formula  symmetry  case  method  remark  result
Si2WZr2  P4/mbm, #127  ε_biax = +2.4% in the (001) plane  PBEsol  doubtful  refractive index n (λ = 589 nm) 3.574
HgPb3Te4  P4/mmm, #123  at 2 GPa  r2SCAN  doubtful  refractive index n (λ = 589 nm) 4.721; extinction coefficient k at 589 nm 3.780
Au3Ti  Pmmn, #59  -  PBEsol  doubtful: two programs disagree under PBEsol  refractive index n (λ = 589 nm) 3.236; extinction coefficient k at 589 nm 2.444; refractive index n (λ = 193 nm) 1.036; extinction coefficient k at 193 nm 2.023
CuMoRh4  I422, #97  -  r2SCAN  doubtful: two programs disagree under PBEsol  refractive index n (λ = 589 nm) 4.086; extinction coefficient k at 589 nm 4.146; refractive index n (λ = 193 nm) 0.920
AgAuCuIn  Pmm2, #25  -  r2SCAN  doubtful  refractive index n (λ = 589 nm) 0.937
GeHgSe  P21/m, #11  -  WC  doubtful  refractive index n (λ = 589 nm) 4.033
Hg3Pb3S2Te4  P4mm, #99  -  PBEsol  doubtful: two programs disagree under PBEsol  refractive index n (λ = 589 nm) 3.349; extinction coefficient k at 589 nm 3.742
Ba3SrNi2As2O12  P-4m2  -  r2SCAN  doubtful: a missing or small moment may come from starting with too little spin, or none  refractive index n (λ = 589 nm) 1.227; extinction coefficient k at 589 nm 1.949; refractive index n (λ = 193 nm) 1.855; extinction coefficient k at 193 nm 0.149
Mo3Nb5  P4/mmm, #123  at 20 GPa  PBEsol  doubtful: two programs disagree under PBEsol  refractive index n (λ = 589 nm) 3.244; extinction coefficient k at 589 nm 3.765
HgPb2S4Sn  Pmm2, #25  -  SCAN  doubtful  refractive index n (λ = 589 nm) 4.282
AgB2Ba2O6  C2/m, #12  -  r2SCAN  -  refractive index n (λ = 589 nm) 1.746; extinction coefficient k at 589 nm 0.202; refractive index n (λ = 193 nm) 2.160; extinction coefficient k at 193 nm 0.287
B2 NiTi  -  -  r2SCAN  doubtful: two programs disagree under PBEsol  refractive index n (λ = 589 nm) 3.171; extinction coefficient k at 193 nm 1.965